Crystal, Symmetry, System, Theory, Remark, Energy of formation [eV/atom], observed
Mn4 Ni5, I4/mmm, -, HSE, not the ground state, -0.19, -
HfCoCu4, F-43m, -, MS1, doubtful: it includes the strain energy of another functional's geometry, -0.17, -
C5 Si2 Ta2 W1, P3m1, -, GGA-PBEsol, -, 0.16, -
Sc5In4Tl, P4/mmm, -, PET-OMAD-S (machine-learned potential), -, -0.47, -
Fe1 Mn3 Si4 Y2, P-4m2, -, GGA-PBEsol, -, -0.70, -
Ge2 Ni4 Si2 Ti3, Immm, -, AM05, doubtful: it includes the strain energy of another functional's geometry, -0.79, -
H8 Si1 Sr2, C2/m, -, optB88-vdW, doubtful: it includes the strain energy of another functional's geometry, -0.40, -
Ba1 Cu2 O2, I41/amd, -, DFT-LDA, doubtful: it includes the strain energy of another functional's geometry, -1.49, -
MgZnO2, I41/amd, -, GGA-PBEsol, -, -2.11, -
Zn2Cd2S2TeSe, P4/mmm, -, GGA-PBEsol, -, -0.30, -
Pb1 Se3 Sn1, P4/mbm, -, MACE-MPA-0 (machine-learned potential), -, -0.24, -
Ag1 Hf3 Mn2, P4/mmm, -, r²SCAN, -, -0.03, -
Re1 S3 Se3 W2, Cm, -, DFT-LDA, doubtful: it includes the strain energy of another functional's geometry, -0.63, -
O1-NiO2, -, started as P-3m1, RPA@r2SCAN, -, -0.72, -
As1 Cu1 Sr1, P4/nmm, -, GGA-PBEsol, -, -0.70, -
BaPd2S4, P21/m, -, MACE-MPA-0 (machine-learned potential), -, -0.83, -
Al1 As1 In2 P2, Cm, -, LAK, doubtful: it includes the strain energy of another functional's geometry, -0.52, -
B2 Co1, Pmmn, -, r²SCAN, -, -0.05, -
MgCuO2, I4mm, -, HSE06+D3(BJ), doubtful, -1.37, -
Ge1 Ni8, I4/mmm, -, MS1, doubtful: it includes the strain energy of another functional's geometry, -0.11, -
As1 N12 Sb3, R3m, -, PET-OMAD-S (machine-learned potential), doubtful: it includes the strain energy of another functional's geometry, 1.01, -
Pb1 Sn2 Te4 Zn1, Pmm2, -, SevenNet-0 (machine-learned potential), -, -0.30, -
La2 Mg1 Sn2 Zn1, Immm, -, r²SCAN, -, -0.64, -
B1 In5 P3 Sb3, P3m1, -, r2SCAN+D3(BJ), doubtful: it includes the strain energy of another functional's geometry, 0.04, -
In6 O12 W1, R-3, -, r²SCAN, -, -1.96, -
C4 Ge1 Hf4 Sn1, I-4, -, DFT-LDA, doubtful: it includes the strain energy of another functional's geometry, 0.15, -
Au2 Li1 Mn1, Fm-3m, -, WC, -, -0.22, -
ScSeF, P63mc, -, r²SCAN, -, -2.83, -
Al1 Y1 Zn2, Cmcm, -, TM, doubtful: it includes the strain energy of another functional's geometry, -0.41, -
Be1 Cd2 Se1 Te2, Cm, -, r²SCAN, -, -0.50, -
Cd2 Ge2 S3 Te1, Cm, -, PET-MAD-S 1.6 (machine-learned potential), -, -0.39, -
Bi2Te3, R-3c, -, MACE-MPA-0 (machine-learned potential), -, -0.17, "Bi2Te3 (hexagonal, R-3m): formation enthalpy = -78.7 kJ/mol (298 K)"